Calculated properties

r2SCAN run on elemental silicon (Si) in Fd-3m, No. 227, Fe substituting for Si at the interstitial-type Frank partial, Burgers vector 1/3⟨111⟩, line along ⟨110⟩, fault plane (111), core structure: 5/7 ring, with every atom fourfold, one defect per 15.4 Å of line finished: distance from Fe to its nearest atom (at the core, charge 0) = 2.23 Å, Löwdin charge of Fe (at the core, charge 0) = 0.58 e, Hirshfeld moment of Fe (at the core, charge 0) = 1.69 μB, distance of its best site from the core's centre (charge 0) = 1.1 Å, excess Voronoi volume of its best site in the clean core (charge 0) = -2.9 %
RPBE run on cobalt metal (Co) in P63/mmc, No. 194, iron on the cobalt site at the prism-plane a-type edge dislocation, b = 1/3⟨11-20⟩, line direction [0001], slip plane (1-100), one defect per 8.2 Å of dislocation line finished: distance from Fe to its nearest atom (in the bulk) = 2.52 Å, Löwdin charge of Fe (in the bulk) = 0.27 e, Hirshfeld moment of Fe (in the bulk) = 2.57 μB
r2SCAN run on gallium mononitride (GaN) in P63mc, No. 186, Fe substituting for Ga at a mixed (a+c) threading dislocation, 1/3⟨11-23⟩(1-100) slip system, dislocation line along [0001], lowest-energy core configuration found, 1 defect per 10.4 Å of dislocation length finished: distance from Fe to its nearest atom (at the core, charge 0) = 1.78 Å, Löwdin charge of Fe (at the core, charge 0) = 1.22 e, Hirshfeld moment of Fe (at the core, charge 0) = 2.61 μB, distance of its best site from the core's centre (charge 0) = 4.6 Å, excess Voronoi volume of its best site in the clean core (charge 0) = 8.5 %